Q: What does DFT-r2SCAN give for CoScSi₂Ta in C2/m (ε_biax = -1% in the (010) plane)?
A: The maximum distance from Sc to its first-shell neighbors is 3.342 Å and the (010) out-of-plane strain is 0.872 %.

Task: estimate the revTPSS result for B₂C₂Lu in P4/mbm.
Answer: DOS within ~0.2 eV of E_F 0.157 states/eV per atom

Task: estimate the PBEsol+SOC result for Au₃Ni₂Sr in P6/mmm.
Answer: magnetization M 0.04 μB per atom

Task: estimate the rev-vdW-DF2 result for I₄KSb in C2/m.
Answer: theoretical minimum direct band gap 1.589 eV

Task: estimate the GFN1-xTB (tight binding) result for AuCu₈ in I4/mmm.
Answer: elastic constant C44 23.44 GPa, ν (Hill average) 0.384, longitudinal acoustic velocity (polycrystalline average) 3.446 km/s, transverse acoustic velocity v_T in polycrystalline form 1.496 km/s and θ_D from elastic constants 206.4 K

Q: What does PET-OMAD-S (machine-learned potential) give for In2B2N3As in R3m?
A: The lowest zone-center optical phonon frequency (negative if imaginary) is -178.0 cm-1.

Q: What does DFT-HSE06 give for Al₆Cu in C2/m (at 15 gigapascals)?
A: The theoretical VBM–CBM gap is 0.00 eV.

Q: What does rMS-RPBEl give for InNi₂Pt in I-4m2?
A: The DOS within ~0.2 eV of E_F is 1.328 states/eV per atom and the ⟨v_F⟩ is 2.287 10⁵ m/s.